According to AM05, Sr2YS3 in P-3m1 has a volume of 24 Å³ per atom.

At the r2SCAN+D4 level, Ga2Te5 in I4/m (-1.2% uniaxial strain along [001]) shows a mean electronic relative permittivity of 12.11 and a long-wavelength refractive index (mean over directions) of 3.481.

At the r2SCAN level, La2InFeO6 in R-3 (on the lattice of La2GaFeO6) shows a largest spin moment on one atom of 4.002 μB.

According to r2SCAN, Ca2Cd3Se4Te in Cm (+0.75% uniaxial strain along [100]) has a lowest optical phonon at the zone centre (negative if imaginary) of 29.54 cm⁻¹.

According to r2SCAN+D3(BJ), PtZnSi4N4 in P42/mcm has a volume of 28 Å³ per atom.

According to PBEsol, TaGaF6 in Fm-3m has a formation energy of -2.8 eV per atom.

According to PBEsol, Rh6As3P in Fmm2 has a formation energy of -0.5 eV per atom.

At the r2SCAN level, Au3Cu in I4/mmm (under biaxial strain of -2.4% in the (100) plane) (remark: without LO-TO splitting) shows a highest zone-center phonon frequency of 163 cm⁻¹.